Formula  Space group  System  Functional  Remark  Result
hexagonal intermetallic TbAgPb  P63mc  dilute Sb solute  r²SCAN  it replaces Pb; with a chemical potential of -0.69 eV for the replaced atom  heat of solution with respect to the pure elemental solute -1.19 eV
ThCr2Si2-type Co2Si2Sr  I4/mmm  dilute Ag solute  r²SCAN  it replaces Co; with a chemical potential of -0.22 eV for the replaced atom  heat of solution with respect to the pure elemental solute 1.43 eV
tetragonal Si2W  -  dilute Mg solute  r²SCAN  it replaces Si; with a chemical potential of -0.46 eV for the replaced atom  heat of solution with respect to the pure elemental solute 0.89 eV
rhombohedral intermetallic Ca2Zn15Ga2  R-3m  dilute Cu solute  r²SCAN  it replaces Zn; with a chemical potential of -0.11 eV for the replaced atom  heat of solution with respect to the pure elemental solute -0.30 eV
tetragonal Zr4CuP (zirconium copper phosphide)  P4/mcc  dilute Sn solute  r²SCAN  it replaces Cu; with a chemical potential of -0.27 eV for the replaced atom  heat of solution with respect to the pure elemental solute -1.33 eV
CaZn2  P63/mmc  dilute Sn solute  r²SCAN  it replaces Zn; with a chemical potential of -0.34 eV for the replaced atom  heat of solution with respect to the pure elemental solute -0.93 eV
L10 CoPt  P4/mmm  dilute Se solute  r²SCAN  it replaces Co; with a chemical potential of -0.1 eV for the replaced atom  heat of solution with respect to the pure elemental solute 1.22 eV
hexagonal intermetallic TaRu3  P-6m2  dilute Al solute  r²SCAN  it replaces Ta; with a chemical potential of -1.07 eV for the replaced atom  heat of solution with respect to the pure elemental solute -2.06 eV
kagome FeSn  P6/mmm  dilute Ru solute  r²SCAN  it replaces Fe; with a chemical potential of 0.0 eV for the replaced atom  heat of solution with respect to the pure elemental solute -0.39 eV
alpha-MoSi2  -  dilute Mn solute  r²SCAN  it replaces Mo; with a chemical potential of -1.41 eV for the replaced atom  heat of solution with respect to the pure elemental solute -0.07 eV
CaC2-type C2Y  -  dilute Ti dopant on an Y site  r²SCAN  with a chemical potential of -1.24 eV for the replaced atom  heat of solution with respect to the pure elemental solute 0.68 eV
ZrPdCuSi2  I-4m2  dilute Ga solute  r²SCAN  it replaces Si; with a chemical potential of -0.35 eV for the replaced atom  heat of solution with respect to the pure elemental solute 0.02 eV
orthorhombic Ta5B6 (tantalum boride)  Cmmm  dilute O dopant on a B site  r²SCAN  with a chemical potential of -0.49 eV for the replaced atom  heat of solution with respect to the pure elemental solute -0.41 eV
Mn5Si3-type Si3Zr5  -  dilute B dopant on a Si site  r²SCAN  with a chemical potential of -1.84 eV for the replaced atom  heat of solution with respect to the pure elemental solute -0.09 eV
Pt  Fm-3m  dilute Sc solute  r²SCAN  it replaces Pt  heat of solution with respect to the pure elemental solute -4.41 eV; solution energy at the solubility limit 0.25 eV; ΔV on adding the solute 2.0 Å³ per solute atom; strongest solute–vacancy binding energy among neighboring sites -0.11 eV
orthorhombic LiYbSb (lithium ytterbium antimonide)  Pnma  dilute Mn solute  r²SCAN  it replaces Yb; with a chemical potential of -1.77 eV for the replaced atom  heat of solution with respect to the pure elemental solute 0.46 eV